formula & symmetry & case & functional & remark & result & measured \\
\hline
TiV₂RuO₆ & R3 & - & DFT (r2SCAN) & - & lattice constant a 5.011 Å; lattice parameter c 14.14 Å; density 5.619 g/cm³; mean NN distance 1.973 Å & - \\
Sn7Si9 & R3m & - & DFT (PBEsol) & - & lattice constant a 4.180 Å; lattice parameter c 82.34 Å; density 4.333 g/cm³; mean NN distance 2.489 Å; minimum first-shell distance around Sn 2.572 Å; longest Sn–X distance (X = first-shell neighbor) 2.823 Å & - \\
Pb₃HfNb₂O₉ & Cmmm & - & DFT (r2SCAN) & - & lattice constant a 5.778 Å; b-axis lattice constant 17.28 Å; lattice parameter c 4.078 Å; density 9.213 g/cm³; mean NN distance 2.194 Å; minimum first-shell distance around Nb 2.007 Å & - \\
Co₂Pt₃PdNi₂ & Pmm2 & -1% biaxial strain in the (100) plane & DFT (PBE) & - & lattice constant a 3.790 Å; b-axis lattice constant 3.782 Å; lattice parameter c 7.428 Å; density 14.46 g/cm³; mean NN distance 2.602 Å; minimum first-shell distance around Pd 2.631 Å & - \\
BeAl & P-6m2 & - & DFT (LDA) & - & lattice constant a 2.696 Å; lattice parameter c 3.934 Å; density 2.413 g/cm³; mean NN distance 2.508 Å; min. NN distance for Al 2.508 Å & - \\
Cu₄AlGa₃O₈ & P3̄m1 & +1.2% biaxial strain in the (0001) plane & DFT (PBE) & - & lattice constant a 3.021 Å; lattice parameter c 22.97 Å; density 5.654 g/cm³; mean NN distance 1.907 Å; minimum first-shell distance around Ga 2.020 Å; longest Ga–X distance (X = first-shell neighbor) 2.020 Å & - \\
Mn3PtN & R-3m & +1% biaxial strain in the (10-10) plane & DFT (PBEsol) & - & lattice constant a 5.365 Å; lattice parameter c 6.620 Å; density 11.18 g/cm³; mean NN distance 2.060 Å; minimum first-shell distance around Pt 2.683 Å; longest Pt–X distance (X = first-shell neighbor) 2.723 Å & - \\
BaPbPBr & Pmm2 & - & DFT (r2SCAN) & - & lattice constant a 4.264 Å; b-axis lattice constant 5.275 Å; lattice parameter c 7.950 Å; density 4.229 g/cm³; mean NN distance 2.915 Å & - \\
Sn₂Si₄C₃Ge₃ & P3m1 & - & rev-vdW-DF2 & - & lattice constant a 3.138 Å; lattice parameter c 23.48 Å; density 5.009 g/cm³; mean NN distance 2.182 Å & - \\
ordered Mg₀.₅Cd₀.₅Cl₂ & - & 2D sheet, +4% uniaxial strain in its plane, at right angles to a shortest lattice vector & DFT (PBEsol) & - & lattice constant a 3.663 Å; b-axis lattice constant 6.701 Å; mean NN distance 2.543 Å; vertical distance between the top and bottom atoms 2.796 Å; minimum first-shell distance around Cl 2.512 Å; longest Cl–X distance (X = first-shell neighbor) 2.682 Å & - \\
Ga₂AlAs₃ & Imm2 & -2% biaxial strain in the (001) plane & DFT (PBEsol) & - & lattice constant a 3.933 Å; b-axis lattice constant 11.79 Å; lattice parameter c 5.766 Å; density 4.860 g/cm³; mean NN distance 2.435 Å; minimum first-shell distance around Al 2.439 Å & - \\
ordered Ta₀.₄Nb₀.₆N & R3̄m & - & DFT (r2SCAN) & - & lattice constant a 3.122 Å; lattice parameter c 38.02 Å; density 11.03 g/cm³; mean NN distance 2.190 Å & - \\
Ag₂In₂Si & Cm & - & DFT (PBEsol) & - & lattice constant a 9.239 Å; b-axis lattice constant 4.116 Å; lattice parameter c 6.528 Å; density 8.044 g/cm³; mean NN distance 2.787 Å; β (conventional cell) 128.1 deg & - \\
S & Pbam & - & PBE+D3(BJ) & doubtful & lattice constant a 4.275 Å; b-axis lattice constant 7.642 Å & - \\
3R-molybdenum(IV) sulfide & - & -1% uniaxial strain along [0001] & PBE+D3(BJ) & - & lattice constant a 3.154 Å; lattice parameter c 17.78 Å; density 5.207 g/cm³; mean NN distance 2.398 Å; minimum first-shell distance around S 2.398 Å; longest S–X distance (X = first-shell neighbor) 2.399 Å & unstrained MoS2 (3R, R3m): density = 5.0098 g/cm³ (single crystal); unstrained MoS2 (α (rhombohedral, hR3), R3m): a = 3.163, c = 18.37 Å \\
SrNbO2S & P4/mmm & - & DFT (LDA) & - & lattice constant a 4.011 Å; lattice parameter c 4.853 Å; density 5.202 g/cm³; mean NN distance 2.256 Å & - \\
BaPbTi₂O₆ & Fm3̄m & at 4 GPa & DFT (PBEsol) & - & lattice constant a 7.846 Å; density 7.375 g/cm³; mean NN distance 2.124 Å; minimum first-shell distance around O 1.961 Å; longest O–X distance (X = first-shell neighbor) 1.961 Å; ΔV/V -2.033 % & - \\
MgIn3 & Cmmm & - & DFT (PBEsol) & - & lattice constant a 6.414 Å; b-axis lattice constant 9.039 Å; lattice parameter c 3.306 Å; density 6.389 g/cm³; mean NN distance 3.207 Å & - \\
InAl2P3 & P3m1 & at 6 GPa & DFT (PBE) & - & lattice constant a 3.902 Å; lattice parameter c 9.587 Å; density 3.438 g/cm³; mean NN distance 2.354 Å; minimum first-shell distance around Al 2.315 Å; longest Al–X distance (X = first-shell neighbor) 2.366 Å & - \\
Ce₂Ru₃Pt₃B₄ & P6/mmm & +1.5% uniaxial strain along [0001] & DFT (PBEsol) & - & lattice constant a 5.619 Å; lattice parameter c 5.908 Å; density 12.46 g/cm³; mean NN distance 2.270 Å; minimum first-shell distance around Ce 2.712 Å; longest Ce–X distance (X = first-shell neighbor) 2.712 Å & - \\
TiNiAl₂ & I4/mmm & - & DFT (PBE) & - & lattice constant a 4.320 Å; lattice parameter c 6.086 Å; density 4.693 g/cm³; mean NN distance 2.642 Å & - \\
CuSnO2 & P4mm & - & rev-vdW-DF2 & - & lattice constant a 3.850 Å; density 5.722 g/cm³; mean NN distance 2.031 Å & - \\
IrCo₅ & Amm2 & -1% biaxial strain in the (100) plane & DFT (PBE) & - & lattice constant a 4.123 Å; b-axis lattice constant 2.551 Å; lattice parameter c 13.03 Å; density 11.80 g/cm³; mean NN distance 2.468 Å; minimum first-shell distance around Co 2.424 Å & - \\
K₃Cl₂I & P6̄m2 & - & DFT (LDA) & - & lattice constant a 4.324 Å; lattice parameter c 11.80 Å; density 2.739 g/cm³; mean NN distance 3.131 Å & - \\
Co₇Ge₂Si₂ & P3m1 & - & DFT (LDA) & - & lattice constant a 3.824 Å; lattice parameter c 9.637 Å; density 8.355 g/cm³; mean NN distance 2.261 Å & - \\
AuCuSn₂ & Imm2 & -1.5% biaxial strain in the (100) plane & DFT (PBE) & - & lattice constant a 4.419 Å; b-axis lattice constant 10.53 Å; lattice parameter c 7.327 Å; density 9.698 g/cm³; mean NN distance 2.665 Å; minimum first-shell distance around Au 2.632 Å & - \\
KLiH2O2 & Pm & -3% biaxial strain in the (100) plane & DFT (PBE) & - & lattice constant a 4.323 Å; b-axis lattice constant 3.501 Å; lattice parameter c 5.370 Å; density 1.712 g/cm³; mean NN distance 1.398 Å; minimum first-shell distance around H 0.969 Å & - \\
ZrPtS₄ & P2/m & +1.6% biaxial strain in the (100) plane & PBE+D3(BJ) & - & lattice constant a 5.549 Å; b-axis lattice constant 3.666 Å; lattice parameter c 5.918 Å; density 5.725 g/cm³; mean NN distance 2.455 Å; minimum first-shell distance around Zr 2.555 Å & - \\
InScZnO₄ & R3m & -1.5% uniaxial strain along [1-100] & DFT (PBEsol) & - & lattice constant a 3.369 Å; lattice parameter c 26.50 Å; density 5.465 g/cm³; mean NN distance 2.023 Å; minimum first-shell distance around Zn 1.970 Å; longest Zn–X distance (X = first-shell neighbor) 2.034 Å & - \\
ordered Hg₀.₅Zn₀.₅Se & P3m1 & +1% biaxial strain in the (0001) plane & DFT (r2SCAN) & - & lattice constant a 4.211 Å; lattice parameter c 34.37 Å; density 6.667 g/cm³; mean NN distance 2.536 Å; minimum first-shell distance around Se 2.443 Å; longest Se–X distance (X = first-shell neighbor) 2.656 Å & - \\
GeSb₂Se₂Te₂ & Imm2 & at 2 GPa & DFT (PBEsol) & - & lattice constant a 5.740 Å; b-axis lattice constant 5.819 Å; lattice parameter c 11.44 Å; density 6.340 g/cm³; mean NN distance 2.717 Å; minimum first-shell distance around Sb 2.602 Å & - \\
SrCuNiAs₂ & I4̄m2 & +2.25% biaxial strain in the (110) plane & DFT (PBEsol) & - & lattice constant a 4.140 Å; lattice parameter c 10.56 Å; density 6.607 g/cm³; mean NN distance 2.565 Å; minimum first-shell distance around Ni 2.407 Å; longest Ni–X distance (X = first-shell neighbor) 2.407 Å & - \\